Computed values

Co₃Ag (space group P6̄m2, #187) by HSE06 (remark: doubtful: it includes the strain energy of another functional's geometry) → energy of formation 0.21 eV/atom